Computed values

With LDA, we obtain for the neutral point defect Vac_Ge in rutile germania [P42/mnm] (24-atom cell) (remark: doubtful: the moment doesn't fit the electron count, so bands are partly filled on this k-mesh) a total spin moment per cell of 3.612 μ_B and a largest local spin magnetic moment μ_spin of 0.480 μ_B.
Calculations on Ge substituting for Al (site 1 of 2) in Al4TaNb3O16 [Immm] (1 in 4) with PBEsol (remark: doubtful: the moment doesn't fit the electron count, so bands are partly filled on this k-mesh) yield a total spin moment per cell of 0.893 μ_B and a largest local spin magnetic moment μ_spin of 0.294 μ_B.
Calculations on the neutral point defect Vac_Ge in zinc-blende Si0.5Ge0.5 (54-atom cell) with PBEsol (remark: doubtful) yield a total spin moment per cell of 0.246 μ_B and a largest local spin magnetic moment μ_spin of 0.014 μ_B.
Calculations on the point defect As_Ge in ordered Ca2Si0.5Ge0.5 [P4/mmm] (1 in 4) with PBEsol (remark: doubtful: the moment doesn't fit the electron count, so bands are partly filled on this k-mesh) yield a total spin moment per cell of 0.778 μ_B and a largest local spin magnetic moment μ_spin of 0.007 μ_B.
Calculations on a neutral Al vacancy (site 1 of 3) in InAlN2 [P3m1] (36-atom cell) with MS2 (remark: doubtful: the moment doesn't fit the electron count, so bands are partly filled on this k-mesh) yield a total spin moment per cell of 2.699 μ_B and a largest local spin magnetic moment μ_spin of 0.232 μ_B.
Calculations on the neutral point defect Vac_Zr (site 2 of 2) in ordered ZrGe0.5Si0.5O4 [I-4] (24-atom cell) with PBEsol yield a total spin moment per cell of 4 μ_B and a largest local spin magnetic moment μ_spin of 0.545 μ_B.
With PBE+D3, we obtain for P substituting for S in Ga4TeSe2S [P3m1] (1 in 4) (remark: doubtful) a total spin moment per cell of 0.175 μ_B and a largest local spin magnetic moment μ_spin of 0.041 μ_B.
With PBE, we obtain for the neutral point defect N_i in β-silicon nitride [P63/m] (28-atom cell) a total spin moment per cell of 1 μ_B and a largest local spin magnetic moment μ_spin of 0.486 μ_B.
With PBE0, we obtain for the neutral point defect Li_i in GaAl2N3 [P3m1] (24-atom cell) (remark: doubtful) a total spin moment per cell of 0.000 μ_B and a largest local spin magnetic moment μ_spin of 0.000 μ_B.
With r2SCAN, we obtain for the point defect In_Zr in ordered Hf0.75Zr0.25O2 [P-42m] (1 in 4) a total spin moment per cell of 0.999 μ_B and a largest local spin magnetic moment μ_spin of 0.038 μ_B.
With PBE+D3, we obtain for P substituting for Se (site 1 of 4) in SiSSe [P1] (25% P) a total spin moment per cell of 1 μ_B and a largest local spin magnetic moment μ_spin of 0.179 μ_B.
Calculations on Bi substituting for Cd in Cs4CdAsP [R3m] (1 in 4) with r2SCAN yield a total spin moment per cell of 1 μ_B and a largest local spin magnetic moment μ_spin of 0.239 μ_B.